Calculated properties

HSE06 on r2SCAN geometries run on amorphous Ga-Zn oxide (Ga:Zn = 1:5), Zn atom (bonded to 4 O at 1.96 to 2.17 Å), defect-free, quenched sample 7 (remark: such values missed their lab check; a learned potential made the glass) finished: ⁶⁷Zn quadrupole coupling C_Q (eQV_zz/h) = 26.8 MHz
DFT-r2SCAN run on a-Ga-Zn-O (cation ratio Ga:Zn = 1:1), Zn atom (bonded to 5 O; 2.65 Å from the defect) at an O vacancy with one H 2.2 Å away (charge -1; as H on metal; the missing O was bonded to 1 Ga and 3 Zn; the metals nearest to the vacant site are Ga at 1.5 Å, Zn at 1.7 Å, Zn at 1.8 Å, Zn at 2.0 Å and Ga at 3.3 Å) (remark: such values missed their lab check; a learned potential made the glass; metals trap two of the electrons) finished: ⁶⁷Zn quadrupole coupling C_Q (eQV_zz/h) = 14.8 MHz, asymmetry parameter of the nuclear quadrupole interaction = 0.50
LAK on r2SCAN geometries run on a-In-Zn-O (cation ratio In:Zn = 1:3), Zn atom (bonded to 4 O; to 5 O without the defect; 2.65 Å from the defect) at an O vacancy with one H 3.9 Å away (charge -1; as H on metal; the missing O was bonded to 1 In and 3 Zn; the metals nearest to the vacant site are Zn at 1.5 Å, Zn at 1.7 Å, Zn at 1.8 Å, Zn at 2.6 Å and Zn at 2.9 Å) (remark: such values missed their lab check; a learned potential made the glass; metals trap two of the electrons, and in HSE06 such forms are almost never as stable as charge +1) finished: ⁶⁷Zn quadrupole coupling C_Q (eQV_zz/h) = 19.9 MHz
HSE06 on r2SCAN geometries run on amorphous In-Ga-Zn-O (In:Ga:Zn = 1:3:6), Zn atom (bonded to 4 O and 1 H; to 4 O without the defect; 1.83 Å from the defect) at interstitial H (charge -1; as H on metal; nearest metals Zn at 1.6 Å, Zn at 1.8 Å, Ga at 2.5 Å, Zn at 3.1 Å and Zn at 3.3 Å) (remark: such values missed their lab check; a learned potential made the glass; usually not the lowest form at this charge; the sign means little, as η is near 1) finished: ⁶⁷Zn quadrupole coupling C_Q (eQV_zz/h) = -11.4 MHz